First-principles data

Calculations on CH₂C(O)CCO adsorbed on the Ir(211) surface precovered with 3.7 × 10^14 O atoms/cm² (in-plane cell area 1.09 nm²) with rev-vdW-DF2 yield a Bader charge on the adsorbate (net) of -0.65 e, an adsorption-induced work function change of -0.13 eV and a maximum harmonic vibrational wavenumber of the adsorbate of 3115 cm^-1.